Simulation summary

[HSE] SrAu2Ga2 in Fddd (remark: doubtful: it includes the strain energy of another functional's geometry): E_form = -0.50 eV per atom
[HSE] NbFeBC in P4/nmm (remark: doubtful: it includes the strain energy of another functional's geometry): E_form = -0.20 eV per atom
[WC] CaAu4Pt2 in I4/mmm (remark: doubtful: it includes the strain energy of another functional's geometry): E_form = -0.35 eV per atom
[HSE] Cs2Rb2KCuBi2 in R-3m: E_form = -0.35 eV per atom
[DFT-LDA] B2 VRu in Pm-3m: E_form = -0.22 eV per atom
[SevenNet-l3i5 (machine-learned potential)] Sb2SSe2 in R3m (remark: doubtful: it includes the strain energy of another functional's geometry): E_form = -0.23 eV per atom
[GGA-PBEsol] RbNa2VO4 in I-42m: E_form = -2.15 eV per atom
[HSE] ZrAgZn2 in Fm-3m (remark: doubtful: it includes the strain energy of another functional's geometry): E_form = -0.16 eV per atom
[DFT-LDA] Ca5S4Se in C2/m (remark: doubtful: it includes the strain energy of another functional's geometry): E_form = -2.44 eV per atom
[GGA-PBEsol] MgGaInSe2STe in P1: E_form = -0.68 eV per atom
[r²SCAN] Zr2PdAg3Al2 in P3m1: E_form = -0.32 eV per atom
[r²SCAN] Mo2Ru7Co in P3m1: E_form = 0.09 eV per atom